Computed values

1. PtIrNi2Al4 (space group Pmm2): HSEsol (remark: doubtful: the k-mesh, or the interpolation on it, may be too coarse) density of electronic states g(E) within roughly 0.2 eV on either side of the Fermi level 0.204 states/eV per atom
2. W$_{3}$VCN$_{3}$ (space group Amm2), on the lattice of NbW3CN3: DFT-r2SCAN nearest-neighbor distance averaged over all atoms 2.187 angstrom, ⟨d⟩ from the V site to its 6 NNs 2.190 angstrom
3. AlIn$_{2}$ScN$_{4}$ (space group P2/m): TASK m$_{h}$* (harmonic average over directions) 0.471 mₑ
4. Sn$_{2}$AuAg (space group P4/mmm): PET-OMat-S (machine-learned potential) (remark: without LO-TO splitting) maximum zone-center phonon frequency (no LO-TO splitting) 93 cm^-1
5. Zn$_{2}$Mg$_{2}$BeTe$_{5}$ (space group R3m), +2.4% uniaxial strain along [1-100], other dimensions held: DFT-r2SCAN E(ε) − E(0) 3.788 meV per atom, uniaxial stress (+ tensile, − compressive) 1.684 GPa
6. HfSeTe (space group P3m1), at 1.5 GPa: HSE06+D3(BJ) density of electronic states g(E) within roughly 0.2 eV on either side of the Fermi level 0.160 states/eV per atom
7. Sn$_{4}$Se$_{2}$STe (space group Cmmm), on the lattice of Pb4Se2STe: DFT (LDA) lowest optical phonon frequency at Γ (imaginary shown as negative) -61.46 cm^-1
8. ordered In$_{0.75}$Al$_{0.25}$Bi (space group P$\bar{4}$m2): PET-OMat-S (machine-learned potential) C44 21.04 GPa, Poisson's ratio (Voigt–Reuss–Hill average) 0.296, polycrystalline longitudinal sound velocity 2.849 km/s, shear sound speed (polycrystalline) 1.532 km/s, elastic Debye temperature θ$_{D}$ 150.8 K
9. Ra2SO (space group Imm2): DFT-r2SCAN m$_{h}$* (harmonic average over directions) 1.033 mₑ, maximum phonon frequency at Γ (simulation cell) 336.0 cm^-1, energy relative to the composition-weighted average of RaO and RaS in their P63/mmc forms 99.09 meV per atom
10. Zn$_{2}$Mg$_{2}$Ba (space group Cmmm): DFT (LDA) (remark: doubtful: it includes the strain energy of another functional's geometry) ΔE$_{f}$ -0.04 eV atom⁻¹
11. TiGeSi$_{2}$O$_{8}$ (space group Immm): DFT-r2SCAN electron effective mass 1.17 mₑ
12. AlAg$_{2}$CaS$_{4}$ (space group I$\bar{4}$2m): MS2 computed energy gap 0.00 eV
13. Mg3HgTe4 (space group P-43m), at 2 GPa: WC computed minimum direct band gap 1.202 eV
14. CdAg$_{2}$GeS$_{2}$Te$_{2}$ (space group Fmm2): DFT-PBEsol (remark: without LO-TO splitting) maximum zone-center phonon frequency (no LO-TO splitting) 313 cm^-1
15. Hf2AlC (space group R-3m): DFT-PBEsol (remark: without LO-TO splitting) maximum zone-center phonon frequency (no LO-TO splitting) 612 cm^-1
16. AlB$_{2}$N$_{3}$ (space group I$\bar{4}$m2), at 6 GPa: DFT-r2SCAN a 2.695 angstrom, lattice constant c 11.83 angstrom, ρ 3.505 g/cm3, nearest-neighbor distance averaged over all atoms 1.638 angstrom, minimum first-shell distance around N 1.602 angstrom, distance from nitrogen to the furthest atom in its first coordination sphere 1.610 angstrom